First-principles data

Within HSE06, PbTl2MoWO8 (R3m) is found to have a volume of 18.3 Å³/atom.

Cd4ZnSe3STe (C2, no. 5) (Imm2 order with 40% unlike pairs) was studied in SevenNet-l3i5 (machine-learned potential), where its volume equals 28.9 Å³/atom.

Ta2Co2AlP (I-42d, no. 122) was studied in SevenNet-0 (machine-learned potential), where its volume equals 15.2 Å³/atom.

Within PBEsol, VWZn (P3m1) (-1% biaxial strain in the (11-20) plane) is found to have a volume of 14.0 Å³/atom.

Within HSE06, Co9AgCu2 (P-1, no. 2) is found to have a volume of 12.6 Å³/atom.

GaAl7P2As6 (Pm, no. 6) (+1% biaxial strain in the (100) plane) was studied in HSE06, where its volume equals 22.5 Å³/atom.

Within r2SCAN, PtAlO4 (P-42_1m, no. 113) is found to have a volume of 9.9 Å³/atom.

MgSiAsP (C2) (C2 order) was studied in PBEsol, where its volume equals 22.0 Å³/atom.